## Ca2In (Pnma), (010) surface, 8.0 Å film
rev-vdW-DF2 results
remark: doubtful: it includes the strain energy of another functional's geometry
E_surf: 0.78 J/m2

## Cu2CdGeSTe3 (Cm), (010) surface, 12.7 Å slab
r2SCAN results
E_surf: 0.46 J/m2

## Pt2AgTe3 (P-3m1), (0001) surface, 15.5 Å slab
r2SCAN results
E_surf: 0.16 J/m2

## CeGaO3 (Pnma), (001) surface, 5.4 Å slab
PBEsol+SOC results
E_surf: 1.11 J/m2

## Nb2CSi (P63/mmc), (11-20) surface, 8.0 Å film
vdW-DF2 results
remark: doubtful: it includes the strain energy of another functional's geometry
E_surf: 1.99 J/m2

## Mn3P (I-4), (100) surface, 8.8 Å slab
PBEsol results
remark: doubtful
E_surf: 2.63 J/m2

## YGaF6 (Fm-3m), (001) surface, 16.2 Å film
BLYP results
remark: doubtful: it includes the strain energy of another functional's geometry
E_surf: 0.59 J/m2

## WNiAl (Cmmm), (010) surface, 14.7 Å film
PET-OMat-S (machine-learned potential) results
E_surf: 3.00 J/m2

## Cr8Rh (I4/mmm), (101) surface, 10.8 Å slab
r2SCAN+rVV10 results
E_surf: 3.70 J/m2

## fcc Co, (111) surface, 10.0 Å slab
PBEsol results
E_surf: 2.47 J/m2
measured: Co (Fm-3m): mean surface energy = 2.282 J/m² (high temperature, near melting point)

## CoNiAs (Pnma), (010) surface, 5.2 Å slab
r2SCAN results
E_surf: 1.68 J/m2

## BaPdAgZn (R3m), (11-20) surface, 9.0 Å slab
r2SCAN+D3(BJ)-ATM results
E_surf: 0.86 J/m2

## PtNi4 (I4/m), (110) surface, 8.0 Å slab
HSE06 results
remark: doubtful: it includes the strain energy of another functional's geometry
E_surf: 1.62 J/m2

## Hf2CSn (R3m), (11-20) surface, 8.2 Å film
r2SCAN results
E_surf: 2.12 J/m2

## BaSr2Fe2O6 (I4/mmm), (101) surface, 3.8 Å slab
PBEsol results
remark: not the ground state
E_surf: 0.77 J/m2

## Ni7Al (I4/mmm), (100) surface, 8.7 Å slab
HSE06 results
remark: doubtful: it includes the strain energy of another functional's geometry
E_surf: 1.83 J/m2